First-principles data

At the rev-vdW-DF2 level, Al(C2H5)(EtCp) adsorbed on Al/Ru-terminated RuAl(110) (remark: an adsorbate's ring lies on the surface, and has nearly left its metal; some starts fell apart, so it may be short-lived) shows a shortest bond from adsorbate Al to surface Ru of 2.51 Å, a shortest bond from adsorbate Al to surface Al of 2.61 Å, a shortest bond from adsorbate C to surface Ru of 2.23 Å, a shortest bond from adsorbate C to surface Al of 2.25 Å, a longest Al-C bond length within the adsorbate of 2.24 Å and a longest C-C bond length within the adsorbate of 1.54 Å.